{"formula": "amorphous In-Ga-Zn oxide (In:Ga:Zn = 1:1:2)", "case": "nearest metal to an H on metal at an O vacancy holding one H (charge +1)", "xc": "HSE06 on r2SCAN geometries", "remark": "such values missed their lab check; a learned potential made the glass; some sites include a lasting rearrangement of the glass", "⁶⁷Zn QCC magnitude (C_Q), avg. of 9 sites where the metal is Zn [MHz]": 25.3, "⁶⁷Zn NMR quadrupolar coupling magnitude abs(C_Q), lowest of 9 Zn sites [MHz]": 19.7, "maximum magnitude of the ⁶⁷Zn quadrupolar coupling constant C_Q over 9 sites where that atom is Zn [MHz]": 42.1, "1σ dispersion in the magnitude of C_Q (e²qQ/h) for ⁶⁷Zn over 9 zinc sites [MHz]": 7.7, "arithmetic mean of the unsigned ⁷¹Ga quadrupole couplings C_Q (eQV_zz/h) at 5 such gallium sites [MHz]": 16.1, "minimum magnitude of C_Q(⁷¹Ga) over 5 such Ga sites [MHz]": 12.8}
{"formula": "low-density non-crystalline InGaZnO4 (mass density 4.75 g/cm³)", "case": "metal with a share of the trapped electrons at an O vacancy (charge 0)", "xc": "LAK on r2SCAN geometries", "remark": "such values missed their lab check; a learned potential made the glass; most sites include a lasting rearrangement of the glass", "⁶⁷Zn QCC magnitude (C_Q), avg. of 7 sites where the metal is Zn [MHz]": 33.0, "⁶⁷Zn NMR quadrupolar coupling magnitude abs(C_Q), lowest of 7 Zn sites [MHz]": 13.1, "maximum magnitude of the ⁶⁷Zn quadrupolar coupling constant C_Q over 7 sites where that atom is Zn [MHz]": 47.3, "1σ dispersion in the magnitude of C_Q (e²qQ/h) for ⁶⁷Zn over 7 zinc sites [MHz]": 15.8, "size of the quadrupole coupling C_Q of ⁶⁷Zn (mean over the 4 sites where it's bonded to 2 O) [MHz]": 45.5, "size of the quadrupole coupling C_Q of ⁶⁷Zn (mean over the 3 sites where it's bonded to 3 O) [MHz]": 16.3}
{"formula": "amorphous indium gallium zinc oxide with an atomic ratio of In:Ga:Zn = 5:1:6", "case": "metal with a share of the trapped electrons at interstitial H (charge -1; with two electrons trapped on metals)", "xc": "r2SCAN", "remark": "such values missed their lab check; a learned potential made the glass; most sites may ionize in a larger cell; some sites aren't minima in HSE06; most sites include a lasting rearrangement of the glass; most sites are probably less stable than at charge +1", "⁶⁷Zn QCC magnitude (C_Q), avg. of 7 sites where the metal is Zn [MHz]": 15.8, "⁶⁷Zn NMR quadrupolar coupling magnitude abs(C_Q), lowest of 7 Zn sites [MHz]": 10.1, "maximum magnitude of the ⁶⁷Zn quadrupolar coupling constant C_Q over 7 sites where that atom is Zn [MHz]": 23.0, "1σ dispersion in the magnitude of C_Q (e²qQ/h) for ⁶⁷Zn over 7 zinc sites [MHz]": 4.9}